Calculated properties

Compound  Case  Theory  Remark  Harmonic wavenumber [cm-1]
α-cristobalite SiO2(101) with a single-silanol density of 4.9 nm⁻²  band of the O-H stretch of weakly hydrogen-bonded OH bonded to Si (the lower in wavenumber of 2 such; one mode per cell) at the reacting site before the step O-HfCl3* + O → O-HfOCl2* + Cl (earlier: HfCl4 binds at O-H and loses Cl as HCl), simulation cell of 1.6 nm²  PBEsol  such values missed their lab check in r2SCAN+rVV10  3496